KScS2 (#166), at 300 K by r2SCAN -> frequency below which heat is carried (50%) 96 cm-1, frequency below which heat is carried (90%) 226 cm-1
ScIn3S6 (R3), at 600 K by r2SCAN -> frequency below which heat is carried (50%) 41 cm-1, frequency below which heat is carried (90%) 110 cm-1
K2CuP (#63), at 300 K by r2SCAN+rVV10 -> frequency below which heat is carried (50%) 51 cm-1, frequency below which heat is carried (90%) 123 cm-1
RbVP2S7 (#5), at 600 K by r2SCAN+rVV10 -> frequency below which heat is carried (50%) 54 cm-1, frequency below which heat is carried (90%) 259 cm-1
Pd2Sc2O7 (#227), at 600 K by r2SCAN -> frequency below which heat is carried (50%) 66 cm-1, frequency below which heat is carried (90%) 190 cm-1
NaMgH3 (#62), at 300 K by r2SCAN -> frequency below which heat is carried (50%) 76 cm-1, frequency below which heat is carried (90%) 258 cm-1
Zr2Ni2GaBi (I-42d), at 600 K by r2SCAN -> frequency below which heat is carried (50%) 63 cm-1, frequency below which heat is carried (90%) 139 cm-1
ZrTaVO6 (#102), at 600 K by r2SCAN+U -> frequency below which heat is carried (50%) 74 cm-1, frequency below which heat is carried (90%) 232 cm-1